Simulation summary

r2SCAN gives Al3 As2 N1 (P3m1, No. 156) (remark: without LO-TO splitting) a top optical phonon of 682 cm⁻¹.